Task: estimate the r2SCAN+SOC result for Ca2AsI in P3m1, trigonal (+1.12% shear strain between [0001] and [1-100]).
Answer: theoretical Eg 2.2 eV

Task: estimate the HSE06 result for chalcopyrite-type CuPN2 (-1.2% biaxial strain in the (001) plane).
Answer: strong optical absorption onset E_onset at 10 μm⁻¹ 4.825 eV, reflectivity at 589 nm 14.81 %, optical constant n at 589 nm 2.251, k (589 nm) 0.000, optical constant n at 193 nm 2.546 and k (193 nm) 0.752

Task: estimate the r2SCAN+D3(BJ) result for BiSb3S3 in R-3m, rhombohedral (-2% biaxial strain in the (0001) plane).
Answer: average DOS within approximately ±0.4 eV of the Fermi level 0.088 states/eV per atom, energy relative to the unstrained structure 6.215 meV per atom and mean biaxial stress (tension positive) -1.833 GPa

Q: What does TASK give for Zr2Se3Te in P-6m2, hexagonal (remark: doubtful: the gap is so narrow that the bands may be crossed or inverted)?
A: The theoretical lowest direct band-gap energy E_dir is 0.411 eV.

Task: estimate the PBEsol result for RaAs2O6 in P-31m, trigonal.
Answer: shear modulus (VRH average) 53.84 GPa, VRH-averaged elastic modulus E 139.3 GPa, C11 238.5 GPa, C12 92.92 GPa and C13 56.22 GPa

Q: What does r²SCAN give for ZrO2 in Pca21, orthorhombic (+1.5% shear strain between [010] and [100]) (remark: doubtful)?
A: The effective mass of electrons is 1.91 m₀.

Q: What does r²SCAN give for Zr3ZnP in Cmcm, orthorhombic (remark: doubtful: it relaxed to a cell whose proportions differ from the given one's by over 8%)?
A: The elastic-constant Debye temperature TD is 333.8 K.

Q: What does PBEsol give for YbMnSb2 in P4/nmm, tetragonal (spins parallel)?
A: The mean atomic volume is 22 Å³/atom.

Q: What does mBEEF give for Cs2PF6 in Fm-3m (remark: doubtful: a missing or small moment may come from starting with too little spin, or none)?
A: The theoretical Eg is 0.0 eV.

Task: estimate the HSEsol result for BeHg5S4Te2 in P3m1.
Answer: theoretical Eg 0.0 eV

Task: estimate the r²SCAN result for Zr6CBi in R-3, rhombohedral.
Answer: mean atomic volume 21 Å³/atom

Q: What does r²SCAN give for IrGe in P21/c, monoclinic?
A: The mean Ge-site bond distance (CN = 8) is 2.625 angstrom.

Task: estimate the MACE-MPA-0 (machine-learned potential) result for Ti6Ga2Se in Fm-3m, cubic.
Answer: longitudinal sound speed in the polycrystalline material 5.268 km s⁻¹, vt (polycrystal) 2.314 km s⁻¹ and elastic-constant Debye temperature TD 297.1 K

Task: estimate the r²SCAN result for Ga2SbP2As in Pmm2, orthorhombic.
Answer: calculated density 4.542 g/cm^3, nearest-neighbor distance averaged over all atoms 2.444 angstrom, a-axis length 3.952 angstrom, b lattice parameter 3.984 angstrom, lattice constant c 18.49 angstrom and mean Sb-site bond distance (CN = 4) 2.749 angstrom

Q: What does PBEsol give for NbMoNi2Co4 in Cmmm, orthorhombic (on the lattice of NbMoIr2Co4)?
A: The DOS spin polarization near EF is -32.70 % and the maximum spin magnetic moment on a single atom is 0.170 μ_B.

Task: estimate the PBEsol result for Be2Si2P3Sb in C2, monoclinic.
Answer: theoretical lowest direct band-gap energy E_dir 0.710 eV

Q: What does LDA give for CsTlTaCl6 in P3m1 (+1.5% biaxial strain in the (0001) plane)?
A: The average DOS within approximately ±0.2 eV of the Fermi level is 1.072 states/eV per atom.

Q: What does HSE06+D3 give for CIN in Pmmn?
A: The mean atomic volume is 29 Å³/atom.

Task: estimate the r2SCAN+SOC result for SiSn in P3m1.
Answer: theoretical lowest direct band-gap energy E_dir 0.530 eV

Q: What does r²SCAN give for FeCo7 in Fmmm, orthorhombic?
A: The calculated density is 8.894 g/cm^3, the nearest-neighbor distance averaged over all atoms is 2.470 angstrom, the a-axis length is 4.980 angstrom, the b lattice parameter is 7.035 angstrom, the lattice constant c is 9.984 angstrom and the shortest interatomic distance involving Co is 2.465 angstrom.

Task: estimate the PBEsol result for Sc2Ge2O7 in C2/c, monoclinic.
Answer: effective mass of electrons 0.57 m₀

Q: What does r²SCAN give for V5Pd in P4/mmm?
A: The average DOS within approximately ±0.2 eV of the Fermi level is 1.013 states/eV per atom.

Task: estimate the HSE06+D3 result for C10H6Cl2N2O4 in P-1.
Answer: theoretical lowest direct band-gap energy E_dir 2.376 eV

Q: What does r²SCAN give for Ce2CuAgO2S2 in P21/m, monoclinic (remark: doubtful: it includes the strain energy of another functional's geometry)?
A: The formation energy per atom is -2.2 eV/atom.